Calculated properties

With r2SCAN with HSE06 band edges, we obtain for a hydrogen interstitial defect in foordite (SnNb2O6) (at the allowed chemical potentials that minimize its formation energy) a defect formation energy at mid-gap of 0.77 eV.